First-principles data

KLaSTe in R3m; WC; computed minimum vertical band gap 2.059 eV
Ga2AlP2As in I-4m2, -2.25% biaxial strain in the (001) plane; DFT-HSE06; computed minimum vertical band gap 2.414 eV
AgCaCoH6 in F-43m; DFT (LDA); computed minimum vertical band gap 2.009 eV
Ag<sub>2</sub>UO<sub>4</sub> (silver uranium oxide) in I4/mmm; DFT-HSE06; computed minimum vertical band gap 2.952 eV; orientationally averaged effective hole mass (harmonic average) 1.175 m_e; polycrystalline shear modulus in the Voigt-Reuss-Hill approximation 26.91 GPa; Hill Young's modulus E<sub>H</sub> 73.83 GPa; elastic constant C<sub>11</sub> 161.2 GPa; elastic constant C<sub>12</sub> 69.66 GPa
TlGeSbI6 in P312; revTPSS; computed minimum vertical band gap 1.681 eV
Y<sub>3</sub>AlN<sub>4</sub> (yttrium aluminum nitride) in R3m; DFT-HSE06; computed minimum vertical band gap 3.207 eV
lead titanium oxide in P2<sub>1</sub>/m, +3% (100) biaxial strain; DFT (LDA); computed minimum vertical band gap 3.006 eV
BaSrCdAs<sub>2</sub> (barium strontium cadmium arsenide) in Cmc2<sub>1</sub>, at the lattice parameters of BaSrMgAs<sub>2</sub>; DD-PBE0; computed minimum vertical band gap 1.108 eV
lanthanum hafnium oxide in C2/m; DFT-r2SCAN; computed minimum vertical band gap 4.753 eV
InGa<sub>2</sub>AlO<sub>6</sub> (indium gallium aluminum oxide) in R-3, P = 10 GPa; mBJ; computed minimum vertical band gap 5.213 eV
Sr<sub>2</sub>AuAs (strontium gold arsenide) in R-3m; DFT-HSE06; computed minimum vertical band gap 0.914 eV
NaCdIrH6 in F-43m, at 7.5 GPa; DFT-HSE06; computed minimum vertical band gap 5.218 eV
Mg<sub>6</sub>HfO<sub>8</sub> (magnesium hafnium oxide) in Fm-3m; TASK; computed minimum vertical band gap 7.089 eV
Cd<sub>4</sub>TaNbN<sub>6</sub> (cadmium tantalum niobium nitride) in C2; r2SCAN+rVV10; computed minimum vertical band gap 1.230 eV
HgZn<sub>3</sub>Se<sub>2</sub>Te<sub>2</sub> in R3m, uniaxial strain ∥ [1-100]: +2%, transverse dimensions constant; CAM-B3LYP+SOC; computed minimum vertical band gap 2.404 eV; elastic strain energy 2.919 meV/atom; uniaxial stress (tension positive) 1.675 GPa
In<sub>2</sub>SbGaAlAs<sub>5</sub> in Cm, under uniaxial strain of +1.5% in the [001] direction; B1WC; computed minimum vertical band gap 1.173 eV